Computed values

ZnO, arsenic substitutional on oxygen by DD-RSH-CAM (remark: further charges may be stable) -> transition level (3+/+) above Ev 2.19 eV, transition level (3+/+) below Ec 1.73 eV, donor level (+/0) above Ev 2.30 eV, donor level (+/0) below Ec 1.63 eV, acceptor level (0/−) above Ev 2.91 eV, acceptor level (0/−) below Ec 1.01 eV; vs measured: ZnO (P63mc): defect level above the valence band 115 meV (for As, As-related acceptor, shallower of two, photoluminescence), defect level above the valence band 0.18 eV (for As, acceptor, activation energy)
CuAlTeO6 in P42nm, (110) surface, ending in 3 O over Cu2Al2Te2O6, from the bulk band edges by DFT (r2SCAN) -> ionization energy 7.7 eV
Sc6Rh7Al16(110) slab in Fm-3m, terminated by a half layer of Al, with 2 Sc beneath and, on the other side, terminated by a half layer of Al, with Sc2Rh3Al8 beneath by DFT (r2SCAN) -> surface energy averaged over both terminations 1.73 J/m², directionally averaged mean tensile surface stress f 2.0 N/m
Sr3Ir2C in C2/c, (111) surface, ending in Sr over Sr and Sr by DFT (r2SCAN) -> surface energy 0.7 J/m²
CuNbF6(111) slab in Fm-3m, terminated by a half layer of Cu, with 3 F beneath by DFT (r2SCAN) -> displacement of surface copper atoms away from the middle of the slab -1.30 Å
KSnPS4 in P21/c, fluorine substitutional on sulfur, Wyck. 4e, frac. coords 0.39 0.75 0.85, defect's lowest-energy growth limit by r²SCAN with HSE06 band edges -> charge-state +1 formation energy (EF at the VB maximum) -0.45 eV, charge-state -1 formation energy (EF at the VB maximum) 2.06 eV
Cu2GaAlSe2S2 in C2, sulfur vacancy by DD-RSH-CAM -> transition level (2+/0) above Ev 0.72 eV, transition level (2+/0) below Ec 2.11 eV, acceptor level (0/−) above Ev 2.25 eV, acceptor level (0/−) below Ec 0.57 eV, double acceptor level (−/2−) above Ev 2.37 eV, double acceptor level (−/2−) below Ec 0.45 eV
La3Pt2Zn2Ge4 in Immm, neutral zinc vacancy, in the zinc-rich limit by DFT (r2SCAN) -> formation energy before relaxation 1.09 eV, ΔM_tot 0.0 Bohr magnetons
Ba2Sc2(B2O5)(BO3)2 in C2/c, magnesium substitutional on scandium, 4a site at (0, 0, 0) by r²SCAN with HSE06 band edges (remark: further charges may be stable) -> zero-phonon line energy E_ZPL for capture of an electron by the defect with charge 0 3.97 eV, Franck–Condon shift for electron capture at charge 0 1.33 eV, average phonon energy for electron capture in charge state 0 91 meV, classical barrier for nonradiative electron capture in the 0 charge state 1.32 eV, luminescence band maximum for radiative capture of an electron by the defect with charge 0 2.65 eV, FWHM at 300 K of the luminescence from electron capture by a centre of charge 0 0.84 eV
CsNO2 in P3121, interstitial H, in equilibrium with the phases into which the crystal would decompose by r²SCAN with HSE06 band edges -> charge-state +1 formation energy (EF at the VB maximum) 0.06 eV, charge-state 0 formation energy (EF at the VB maximum) 2.16 eV, charge-state -1 formation energy (EF at the VB maximum) 5.84 eV
Pt5SnSi(001) slab in P4/mmm, terminated by a half layer of PtSn, with 2 Pt beneath by DFT (r2SCAN) -> displacement of surface platinum atoms away from the middle of the slab -0.18 Å, displacement of surface tin atoms away from the middle of the slab -0.19 Å
InP, cobalt interstitial migration, q=+1, unpaired electrons: 2 by hybrid DFT (HSE06) (remark: The search reached its limit of time before it had tried every likely hop, so a lower path is likelier than usual) -> Em (3D) 0.49 eV
Ruddlesden–Popper Sr4Ru3O10(100) slab in Cmce, O-terminated, with Sr beneath by DFT (r2SCAN) -> half the trace of the surface stress tensor (tensile positive) 1.7 N/m
Y4Ti3GeO14 in R-3m, F on O's site, site 18h at 0.14 0.86 0.69, in the growth that favours it most by r²SCAN with HSE06 band edges (remark: further charges may be stable) -> charge-state +1 formation energy (EF at the VB maximum) -2.73 eV, charge-state 0 formation energy (EF at the VB maximum) 1.04 eV
ZnInGaO4 in R3m, oxygen vacancy migration, ion charge: -2, path: the easiest that leads in all three directions by r²SCAN on a learned potential's paths -> activation energy for migration in all three dimensions 1.82 eV
LiAuF4 in C2/c, Cl on F's site, site 8f at 0.13 0.34 0.18 by DD-RSH-CAM -> donor level (+/0) above Ev 2.50 eV, donor level (+/0) below Ec 5.53 eV